With r2SCAN, we obtain for antiperovskite InY3C a vibrational contribution to the free energy at 50 K of 34 meV per atom, a vibrational contribution to the free energy at 100 K of 30 meV per atom, a vibrational contribution to the free energy at 200 K of 11 meV per atom, a vibrational contribution to the free energy at 298 K of -20 meV per atom, a vibrational contribution to the free energy at 600 K of -154 meV per atom and a vibrational contribution to the free energy at 1000 K of -390 meV per atom.
With r2SCAN, we obtain for CaScO4B [Pnma] a computed band gap Eg of 4.83 eV.
Calculations on WZnN2 [P63/mmc] (T = 600 K) with r2SCAN yield a wavenumber below which vibrational modes carry 50% of the heat current of 150 cm⁻¹ and a wavenumber below which vibrational modes carry 90% of the heat current of 243 cm⁻¹.
With HSE06+SOC, we obtain for holes in Cu2ZrTeS2 [C2/m] a peak τ-scaled power factor σS²/τ at 300 K of 6.5 ×10¹⁰ W/(m K² s), a peak τ-scaled power factor σS²/τ at 600 K of 13 ×10¹⁰ W/(m K² s) and a peak τ-scaled power factor σS²/τ at 900 K of 18 ×10¹⁰ W/(m K² s).
Calculations on the Se 3d5/2 core level of LaPSe4 [P21/m] with HSE06 yield a binding energy below the valence band edge of 52.65 eV.
With r2SCAN, we obtain for Al2BaAs2O7 [R32] an energy above the ground-state hull of 0.0 meV per atom, a cohesive energy per atom of 5.45 eV/atom and a mass density of 3.83 g/cc.
Calculations on electrons as charge carriers in InScS2 [R3m] with HSE06+SOC yield a peak τ-scaled power factor σS²/τ at 300 K of 23 ×10¹⁰ W/(m K² s), a peak τ-scaled power factor σS²/τ at 600 K of 61 ×10¹⁰ W/(m K² s) and a peak τ-scaled power factor σS²/τ at 900 K of 91 ×10¹⁰ W/(m K² s).
Calculations on Pd2ZrMgSb2 [I-42d] with r2SCAN yield a C11 of 159 GPa, a C12 of 85.0 GPa, a C13 of 82.2 GPa, a C33 of 157 GPa, a C44 of 58.2 GPa and a C66 of 53.6 GPa.
With r2SCAN, we obtain for ZrTaP3O12 [R3c] an ε(0) of 9.4.
Calculations on HfFe2F8 [I-42m] with r2SCAN+U and HSE06 yield an ε(0) of 10.4.
With r2SCAN, we obtain for Pd2SrS4 [P21/m] an averaged LO-phonon energy ELO of 14 meV.
With r2SCAN, we obtain for ZnMg2N2 [I4/mmm] a vibrational contribution to the free energy at 50 K of 65 meV per atom, a vibrational contribution to the free energy at 100 K of 64 meV per atom, a vibrational contribution to the free energy at 200 K of 56 meV per atom, a vibrational contribution to the free energy at 298 K of 40 meV per atom, a vibrational contribution to the free energy at 600 K of -44 meV per atom and a vibrational contribution to the free energy at 1000 K of -211 meV per atom.